First-principles data

With r²SCAN+rVV10, we obtain for a gain peak (mostly the Si-H stretch of SiH bonded to three Si) in the infrared difference spectrum (after less before, reacting groups only, field normal to the surface, 20 cm-1 line width) of the step SiH3CH3(g) → SiH2CH3* + H* (at neighbouring atoms of two dimers in one row (bare Si and bare Ge)) on clean Si(001)-(2×1) surface (A_cell = 2.4 nm²) (remark: the product may have lower forms) a harm. freq. of 2144 cm⁻¹.